{"compound": "EuGe2-type calcium disilicide", "space_group": "P3̄m1, #164", "method": "r2SCAN+rVV10", "magnetic moment [Bohr magnetons per atom]": 0.0}
{"compound": "1T-chromium ditelluride", "method": "r2SCAN+D3", "cell volume per atom [Å3/atom]": 26}
{"compound": "VHfO₄", "space_group": "C2/m, #12", "method": "r2SCAN+U", "crystallographic density Dx [g/cm^3]": 6.25, "formation energy with respect to competing phases [meV/atom]": 45}
{"compound": "La3NbO7", "space_group": "Cmcm", "system": "(101) surface", "method": "DFT (r2SCAN)", "specific surface energy [J/m²]": 0.9}
{"compound": "Sn₂CdBeAs₄", "space_group": "I4̄, #82", "method": "hybrid DFT (HSE06)", "calculated band gap [eV]": 0.8}
{"compound": "Sn₃CoCd₄Ag₈Se₁₂S₄", "space_group": "Cm, #8", "method": "r2SCAN+rVV10", "largest atomic magnetic moment [Bohr magnetons]": 2.27, "magnetization [T]": 0.04, "magnitude of the spin polarization at the Fermi level [%]": 68, "min(E_non-FM) − EFM [meV per magnetic atom]": 11}
{"compound": "Cu₄BaS₄", "space_group": "P3̄m1, #164", "method": "hybrid DFT (HSE06)", "calculated band gap [eV]": 0.0}
{"compound": "SnBeCu₂Te₄", "space_group": "I4̄2m, #121", "method": "hybrid DFT (HSE06)", "calculated smallest direct gap [eV]": 0.40, "calculated electronic band gap Eg with SOC included [eV]": 0.08}
{"compound": "olivine ZnEr₂S₄", "system": "Ag at the Zn position (Ag_Zn)", "method": "the study of a defect (r2SCAN, against HSE06's band edges, with one trapped carrier's self-interaction removed)", "mid-gap defect formation energy in the most favourable chemical-potential limit [eV]": -0.18, "defect formation energy at mid-gap on the lowest-energy site under the most favorable growth conditions [eV]": -0.18}
{"compound": "Al2GeSe", "space_group": "I-42d", "method": "DFT (r2SCAN)", "bulk modulus K [GPa]": 63}
{"compound": "AgNO₂ (silver(I) nitrite)", "space_group": "Imm2, #44", "method": "hybrid DFT (HSE06)", "calculated smallest direct gap [eV]": 3.14, "calculated electronic band gap Eg with SOC included [eV]": 2.65}
{"compound": "Au₃Ni", "space_group": "P4/mmm, #123", "method": "DFT (r2SCAN)", "crystallographic density Dx [g/cm^3]": 17.16, "formation energy with respect to competing phases [meV/atom]": 54, "E_coh [eV atom⁻¹]": 3.68, "total DOS at the Fermi energy [per eV per atom]": 0.20}
{"compound": "V₃ZrO₉", "space_group": "Cc, #9", "method": "r2SCAN+U", "enthalpy of formation [eV atom⁻¹]": -2.6}
{"compound": "(101)-oriented Tl₂BaSb surface", "space_group": "P4/mmm, #123", "method": "r2SCAN+rVV10", "remark": "perhaps lowered by a distortion", "specific surface energy [J/m²]": 0.5}
{"compound": "Al₃PdSc₃Si₂", "space_group": "P6̄2m, #189", "method": "r2SCAN+rVV10", "bulk modulus K [GPa]": 117}
{"compound": "Mg2ZnO3", "space_group": "Cmc21", "method": "r2SCAN+rVV10", "crystallographic density Dx [g/cm^3]": 3.82, "formation energy with respect to competing phases [meV/atom]": 86, "E_coh [eV atom⁻¹]": 4.80}